Calculated properties

| crystal | space group | case | expt. | functional | remark | ionization energy [eV] |
|---|---|---|---|---|---|---|
| hafnium diselenide | - | neutral Se vacancy in a sheet, under +1% of biaxial strain in its plane, 36-atom cell | - | HSE | - | 4.74 |
| monoclinic HfSSe | P21/m | two-dimensional (2D) nanosheet, 1 layer | - | HSE06@PBE | - | 6.33 |
| MoTe2 | - | sheet | - | GGA-PBEsol | - | 4.95 |
| (010) monoclinic NbO5Ta surface | Cm | 9.6 Å film | - | GGA-PBEsol | - | 6.03 |
| SnGeSeTe | Pmc21 | sheet, 4 layers | - | LDA | doubtful | 4.59 |
| rhombohedral SSeW | R3m | two-dimensional (2D) nanosheet, 3 layers | - | GGA-PBE | doubtful | 5.63 |
| (0001) β-silicon nitride surface | - | 7.3 Å film | - | PW91 | - | 5.83 |
| (11-20) rhombohedral zinc silicon nitride surface | R-3m | 7.1 Å film | - | RPBE | - | 4.14 |
| GeSiO4 | P21/c | (010) surface, 8.6 Å film | - | LDA | - | 8.73 |
| Bi5SbSe9 | - | two-dimensional (2D) nanosheet | - | GGA-PBEsol | - | 5.72 |
| InSbSeTe2 | R3m | sheet, 2 layers | - | LDA | doubtful | 4.67 |
| (110) rock-salt sodium chloride surface | - | 15.8 Å film | NaCl (Fm-3m): ionisation energy = 8.54 eV (photoelectric threshold) | HSE06@PBE | - | 7.28 |
| (11-20) trigonal CdHgS2 surface | P3m1 | 4.2 Å film | - | LDA | - | 6.17 |
| 3R-molybdenum diselenide | - | two-dimensional (2D) nanosheet, 3 layers | - | LDA | doubtful | 5.25 |
| Cd3SeS2 | Imm2 | (100) surface, 4.2 Å film | - | GGA-PBEsol | - | 5.88 |
| GeSi2 | P3m1 | (11-20) surface, 3.9 Å film, hydrogen-capped | - | LDA | - | 4.92 |